First-principles data

three-N-backbonded Ga dangling bond plus SH near the interface between Si3N4 and the polar faces of GaN, Ga-face GaN(0001)/Si3N4, interface no. 1, 0.6 Å on the GaN side | HISS (remark: one site in one model; the site was built around H, so may be tight; a lower structure may be missing; the passivant also bonds to other atoms; a nearby site is lower; a lower state of another sort isn't counted; the defect moves or rebonds away from this site; its depth differs with its charge; not checked against measurements) | binding energy (positive if bound) relative to a free SH radical (charge 0 before and after): 2.58 eV | binding energy (positive if bound) relative to a free SH radical (Fermi level at mid-gap of GaN): 1.48 eV
Si dangling bond (backed by two O and one Si) with added SH near the interface of SiO2 on Si(001) (model 2), depth in a-SiO2 = 0.9 Å, relative to interface 1 | HSE06 (remark: one site in one model; a nearby site is lower; a lower state of another sort isn't counted; the site was built around H, so may be tight; a lower structure may be missing; its depth differs with its charge; not checked against measurements) | binding energy (positive if bound) relative to a free SH radical (charge 0 before and after): 3.37 eV